Computed values

| compound | space group | method | heat of formation [eV/atom] |
|---|---|---|---|
| Mn2SrO4 | Ama2 | GGA-PBEsol | -2.05 |
| WUO6 | R-3 | r²SCAN | -2.72 |